Computed values

Br4 Co3 Rh1 Te4 in R3m
functional: rVV10
G_VRH: 16.42 GPa
aggregate Young's modulus Y (VRH): 42.69 GPa
second-order elastic constant C11: 95.78 GPa
second-order elastic constant C12: 34.99 GPa
second-order elastic constant C13: 15.31 GPa
second-order elastic constant C33: 38.17 GPa

RbLiCdTe2 in I-4m2
functional: LDA
atomic volume: 29.7 Å^3/atom

Co1 Fe2 Rh6 Ti3 in C2/m
functional: GGA-PBEsol
DOS within ~0.4 eV of EF: 1.064 states/eV per atom
spin polarisation of the electronic states near the Fermi level: -16.21 %
G_VRH: 111.0 GPa
aggregate Young's modulus Y (VRH): 286.1 GPa
largest normal-mode wavenumber at the simulation cell's Brillouin-zone center: 269.8 cm⁻¹
maximum spin magnetic moment on a single atom: 2.240 μB

Nb1 Rh1(001) slab in P2/m, 4.5 Å slab
functional: GGA-PBEsol
DOS within ~0.2 eV of EF: 1.311 states/eV per atom